Compound, Symmetry, Case, Theory, Remark, Result
AlGa2NAs2, "Imm2, no. 44", +2.25% uniaxial strain along [100], HSE06 hybrid DFT, -, theoretical minimum direct energy gap 0.483 eV
Mg2Cd2SeTe3, "Fmm2, no. 42", -, DFT (PBEsol), -, polarization-averaged long-wavelength refractive index 2.607
Ta7Pt, "I4/mmm, no. 139", -1% uniaxial strain along [100], EAM (force field), -, volume per atom 18 Å³/atom
NbVRuC, P-6m2, -, SCAN+rVV10, -, volume per atom 12 Å³/atom
YRu2Si2, "Fmmm, no. 69", -, r2SCAN+rVV10, -, volume per atom 16 Å³/atom
RhNi2Sn, "P4/mmm, no. 123", -, MACE-MPA-0 (machine-learned potential), -, frequency of the lowest Γ-point optical mode (negative values denote imaginary frequencies) 101.1 cm⁻¹
Cs5AgO2Te, "P4/mmm, no. 123", -, r2SCAN meta-GGA, -, static dielectric constant κ 10
MgZn2Se3, "I-4m2, no. 119", -1% biaxial strain in the (001) plane, RS-DDH, -, theoretical minimum direct energy gap 2.853 eV
Ga5P2As3, "I-4m2, no. 119", -, PET-OMat-S (machine-learned potential), without LO-TO splitting, highest phonon wavenumber at q = 0 (without LO–TO splitting) 346 cm⁻¹
GaAlPSb, P-4m2, -, PET-OMAD-S (machine-learned potential), without LO-TO splitting, highest phonon wavenumber at q = 0 (without LO–TO splitting) 388 cm⁻¹
HfZrCoNi, Amm2, +2% biaxial strain in the (001) plane, r2SCAN meta-GGA, -, volume per atom 16 Å³/atom
Ta2PtGa3, R-3m, on the lattice of Ta2PtCu3, DFT (PBEsol), without LO-TO splitting, highest phonon wavenumber at q = 0 (without LO–TO splitting) 410 cm⁻¹
LiBaN, "P4_2/mmc, no. 131", -, r2SCAN meta-GGA, -, volume per atom 21 Å³/atom
SrBaMgPAs, "Cmc2_1, no. 36", -, r2SCAN meta-GGA, -, mean electronic dielectric constant ε_∞ 7.591; polarization-averaged long-wavelength refractive index 2.755
MgZn3Se2Te2, "P3m1, no. 156", -3.6% biaxial strain in the (0001) plane, HSE06 hybrid DFT, without LO-TO splitting, highest phonon wavenumber at q = 0 (without LO–TO splitting) 323 cm⁻¹
tribarium silicate, "P-43m, no. 215", -, MACE-MPA-0+D3(BJ) (machine-learned potential), without LO-TO splitting, highest phonon wavenumber at q = 0 (without LO–TO splitting) 833 cm⁻¹